DFT results

Formula	Symmetry	System	Method	Remark	Result
a free-standing (101) film of 4 cation layers cut from anatase (I41/amd) TiO2	-	in-plane lattice relaxed, with areas as cut, bare	r2SCAN+rVV10	not checked against measurements	surface formation energy (mean of both faces) 0.83 J m⁻²; magnitude of the vacuum potential step across the slab 0.00 eV
vacuum-separated HfO$_{2}$ (010) slab containing 6 cation planes and constructed from the non-centrosymmetric orthorhombic structure (space group Pca2_1)	-	26 Å² surface cell with 1 × (3 O removed, 2 N substituted in) on each side, polar along [001]	r2SCAN+rVV10	not checked against measurements	surface formation energy (mean of both faces, relative to the crystal and free NH3 and H2O at 0 K) 5.49 J m⁻²; ΔE vs. bulk m-phase (P21/c) and free NH$_{3}$ and H$_{2}$O at 0 K 1549.1 meV per cation; parent-crystal ΔE vs. bulk monoclinic (P21/c) 44.8 meV per cation; total energy change from the clean film per replacement of 3 O by 2 N, with NH$_{3}$ uptake and H$_{2}$O release (exothermic if negative) 5.198 eV; magnitude of the vacuum potential step across the slab 0.00 eV; shift in bulk-based ionization potential from the bare-slab value (averaged over both surfaces) -0.29 eV
substrate-free Hf$_{0.5}$Zr$_{0.5}$O$_{2}$ film 6 cation layers thick, cut parallel to the (001) plane of the monoclinic P21/c crystal	-	alternating planes of hafnium and zirconium, subjected to a biaxial strain of -3%, pristine surfaces	HSE06 on r2SCAN+rVV10 geometries	not checked against measurements	surface formation energy (mean of both faces, relative to the equally strained crystal) 1.39 J m⁻²; total energy minus that of the strain-free bulk P21/c structure 441.7 meV per cation; energy of the equally strained parent crystal relative to the unstrained bulk monoclinic (P21/c) phase 79.2 meV per cation; magnitude of the vacuum potential step across the slab 0.10 eV
vacuum-separated ZrO$_{2}$ (110) slab containing 8 cation planes and constructed from the non-centrosymmetric orthorhombic structure (space group Pca2_1)	-	clean slab with relaxed in-plane lattice vectors, areas from the initial (as-cut) cell, polar axis along [001]	one-shot HSE06 on r2SCAN+rVV10 orbitals and geometries	not checked against measurements	surface formation energy (mean of both faces) 1.52 J m⁻²; excess energy over the monoclinic bulk crystal (space group P21/c) 501.9 meV per cation; parent-crystal ΔE vs. bulk monoclinic (P21/c) 62.4 meV per cation
isolated slab of 3 cation layers cleaved from bulk α-Al$_{2}$O$_{3}$ (corundum, R$\bar{3}$c) along the (11$\bar{2}$0) plane	-	indices defined for lattice constants 4.8, 4.8, 13.0 Å, nothing adsorbed	one-shot HSE06 on r2SCAN+rVV10 orbitals and geometries	not checked against measurements; it may have no barrier to the lower form; only metastable	surface formation energy (mean of both faces) 2.09 J m⁻²; energy relative to the bulk α (corundum, R-3c) phase 774.0 meV per cation
unsupported 8-cation-layer slab model of the (110) surface of cubic fluorite CeO$_{2}$ (Fm-3m)	-	O → NH substitution, 2 per 42 Å² on each side	PBEsol on r2SCAN+rVV10 geometries	not checked against measurements	surface formation energy (mean of both faces, relative to the crystal and free NH3 and H2O at 0 K) 2.10 J m⁻²; energy relative to the bulk cubic (fluorite, Fm-3m) phase and free NH3 and H2O at 0 K 681.7 meV per cation; reaction energy ΔE per replacement of O with NH on the pristine film, consuming NH$_{3}$ and releasing H$_{2}$O (negative if favourable) 1.227 eV
hexagonal Ti$_{5}$Si$_{3}$(10$\bar{1}$0)	P6$_{3}$/mcm	outer planes as cut: Ti2/Ti2Si2/Ti2/Ti2 at depths of 0.0/1.6/3.2/3.8 Å	rev-vdW-DF2	not checked against measurements	surface formation energy (at mid-range chemical potentials) 2.84 J m⁻²; surface formation energy (Si-poor limit) 2.66 J m⁻²; surface formation energy (Si-rich limit) 3.03 J m⁻²
a free-standing (100) film of 8 cation layers cut from rock salt (Fm-3m) MgO	-	2×2 cell, with 2 × (O replaced by NH) on each face per 35 Å² cell	r2SCAN on r2SCAN+rVV10 geometries	not checked against measurements	surface formation energy (mean of both faces, relative to the crystal and free NH3 and H2O at 0 K) 2.74 J m⁻²; energy relative to the bulk rock salt (Fm-3m) phase and free NH3 and H2O at 0 K 374.2 meV per cation; reaction energy ΔE per replacement of O with NH on the pristine film, consuming NH$_{3}$ and releasing H$_{2}$O (negative if favourable) 1.793 eV
C2/m β-Ga$_{2}$O$_{3}$ as a free-standing (100) film of 6 cation layers	-	indices based on a 12.2 × 3.0 × 5.8 Å unit cell, 2×1 supercell, coverage of 1 NH$_{3}$ per 35 Å² on each side	r2SCAN+rVV10	not checked against measurements	surface formation energy (mean of both faces, relative to the crystal and free NH3 at 0 K) 0.45 J m⁻²; energy relative to the bulk β (C2/m) phase and free NH3 at 0 K 83.1 meV per cation; E$_{ads}$ per NH$_{3}$ on the clean slab (negative if exothermic) -0.964 eV